Calculations on Mo3WN2 [Pmm2] (-1% uniaxial strain along [001]) with r²SCAN yield a maximum first-shell bond length around nitrogen of 2.224 angstrom and a mean transverse strain ε_trans of 0.276 %.

Calculations on cesium rhodium telluride (CsRhTe2) [R-3m] with BEEF-vdW yield a conduction-band effective mass of 0.22 m_0.

Calculations on La2Ru4SiGe3N2 [Amm2] with PET-OMat-S (machine-learned potential) yield an atomic volume of 17.3 Å³/atom.

Calculations on zirconium vanadium germanide (ZrVGe) [I4/mmm] with PBEsol (remark: without LO-TO splitting) yield a highest Γ-point phonon frequency of 289 1/cm.

With r²SCAN, we obtain for HfTi3CN [Amm2] an atomic volume of 13.5 Å³/atom.

Calculations on LaCuOTe [P4/nmm] with r²SCAN yield an atomic volume of 20.5 Å³/atom.

With r2SCAN+D3(BJ), we obtain for Al4SeS3 [Cm] an atomic volume of 22.6 Å³/atom.

Calculations on strontium silver arsenide (Sr2AgAs) [Fm-3m] with PBEsol+SOC (remark: doubtful: the gap is so narrow that the bands may be crossed or inverted) yield a calculated bandgap energy of 0.03 eV.